{"formula": "Y4AlTe3", "sg": "Cmmm", "xc": "r2SCAN+rVV10", "resistivity times mean free path along worst axis [×10⁻¹⁶ Ω m²]": 28.3}
{"formula": "MgRh3Ga2", "sg": "P6/mmm", "xc": "r²SCAN", "field gradient Vzz (Mg) [×10²¹ V/m²]": 0.19, "field gradient's asymmetry (Mg)": 0.00, "quadrupole coupling size (Mg) [MHz]": 0.935, "highest NQR line (Mg) [MHz]": 0.281, "field gradient Vzz (Rh) [×10²¹ V/m²]": -7.55, "field gradient's asymmetry (Rh)": 0.74}
{"formula": "Cs₂NaZrCl₆", "sg": "Fm-3m, cubic", "xc": "r2SCAN+rVV10", "formation energy [eV per atom]": -2.3}
{"formula": "Cs₂WBr₂Cl₄", "sg": "I4/mmm, tetragonal", "xc": "r2SCAN+U+rVV10", "calculated least direct gap [eV]": 1.61, "calculated band gap with spin-orbit coupling [eV]": 1.49}
{"formula": "ZrI4", "sg": "C2/c", "xc": "r2SCAN+rVV10", "elastic constant (C44) [GPa]": 10.2, "elastic constant (C55) [GPa]": 10.8, "elastic constant (C66) [GPa]": 8.1, "elastic constant (C15) [GPa]": -1.6, "elastic constant (C25) [GPa]": 0.2, "elastic constant (C35) [GPa]": -2.4}
{"formula": "Cu₂In₂SeS₃", "sg": "C2, monoclinic", "xc": "r²SCAN", "r2SCAN gap without the coupling [eV]": 0.29, "expt.": "CuInS1.5Se0.5 (alloy, I-42d): band gap = 1.3 eV (film, spray pyrolysis)"}
{"formula": "RbLi₂RuCl₈", "sg": "P-1, triclinic", "xc": "HSE06", "calculated band gap [eV]": 0.9}
{"formula": "MgFeScO₄", "sg": "Imma, orthorhombic", "xc": "r2SCAN+U", "volume [Å³ per atom]": 11}
{"formula": "Mg₂RuGe₂", "sg": "C2/m, monoclinic", "xc": "r²SCAN", "formation energy [eV per atom]": -0.3}
{"formula": "TiNb₃C₂As₂", "sg": "P3m1, trigonal", "xc": "r²SCAN", "remark": "metallic, and in good metals electrons carry most of the heat", "bulk over shear modulus": 1.55, "longitudinal sound speed [km/s]": 7.25, "transverse sound speed [km/s]": 4.27, "mean sound speed [km/s]": 4.73, "Debye temperature [K]": 584, "minimum lattice thermal conductivity [W/(m K)]": 1.5}
{"formula": "BaCa₂F₇", "sg": "C2/m, monoclinic", "xc": "r²SCAN", "electron mass (at 7° from a) [m_e]": 7.9, "electron mass (along b) [m_e]": 26}
{"formula": "Na₂Au₃TlAs₂", "sg": "R-3m, rhombohedral", "xc": "r²SCAN", "interband ε2 (0.5 eV)": 8.6, "interband ε2 (0.75 eV)": 8.7, "interband ε2 (1 eV)": 12, "interband ε2 (1.25 eV)": 15, "interband ε2 (1.5 eV)": 16, "interband ε2 (2 eV)": 17}
{"formula": "C19H15N3O3", "sg": "P-1", "xc": "r2SCAN+rVV10 shifted to the HSE06 gap", "onset of direct absorption at 1 per μm [eV]": 3.28, "calculated onset above band gap [eV]": 0.05, "onset of direct absorption at 10 per μm [eV]": 3.38, "direct absorption at 589 nm [per μm]": 0.00, "efficiency of an ideal solar cell 0.5 μm thick by direct absorption [%]": 2.3}
{"formula": "CaLa₂Sn₉", "sg": "P4/mmm, tetragonal", "xc": "r²SCAN", "plasma frequency [eV]": 6.11, "rms Fermi velocity [×10⁵ m/s]": 8.64, "resistivity times mean free path [×10⁻¹⁶ Ω m²]": 12.4, "lowest plasma frequency [eV]": 6.03, "highest plasma frequency [eV]": 6.25, "resistivity times mean free path along best axis [×10⁻¹⁶ Ω m²]": 11.8}
{"formula": "orthorhombic AgInSe₂", "xc": "r2SCAN+rVV10", "electron mass (along c) [m_e]": 0.076, "electron mass (along a) [m_e]": 0.078, "electron mass (along b) [m_e]": 0.086}
{"formula": "Ca₂YPt", "sg": "P4mm, tetragonal", "xc": "r²SCAN", "formation energy [eV per atom]": -0.6}
{"formula": "AuVSe₂", "sg": "P6₃/mmc, hexagonal", "xc": "r²SCAN", "mean Bader charge (Au) [e]": 0.06, "mean Bader charge (V) [e]": 1.32, "mean Bader charge (Se) [e]": -0.69}
{"formula": "SrCaSi₄", "sg": "P-3m1, trigonal", "xc": "r²SCAN", "interband ε2 (3 eV)": 14, "interband ε2 (5 eV)": 9.2}
{"formula": "BaHf₂O₅", "sg": "C2/m, monoclinic", "xc": "r²SCAN", "mean Bader basin volume (Ba) [Å³]": 24.2, "mean Bader basin volume (Hf) [Å³]": 10.2, "mean Bader basin volume (O) [Å³]": 14.9}
{"formula": "Ti₄Nb₃Sn", "sg": "P4/mmm, tetragonal", "xc": "r²SCAN", "formation energy [eV per atom]": -0.1}
{"formula": "KLi₄TlBi₂", "sg": "P4/mmm, tetragonal", "xc": "r²SCAN", "distance to the next valence band [eV]": 0.00}
{"formula": "Ba₂Ti₆O₁₃", "sg": "C2/m, monoclinic", "xc": "r2SCAN+U", "formation energy [eV per atom]": -3.3}
{"formula": "La₄NiSn", "sg": "P2₁/m, monoclinic", "xc": "r²SCAN", "mean Bader charge (La) [e]": 0.91, "mean Bader charge (Ni) [e]": -1.75, "mean Bader charge (Sn) [e]": -1.87}
{"formula": "YTa₂Al₄", "sg": "I4/mmm, tetragonal", "xc": "r²SCAN", "absorption of a small sphere in water (400 to 700 nm) [μm²/μm³]": 13, "absorption of a small sphere in water (700 to 1350 nm) [μm²/μm³]": 5.6}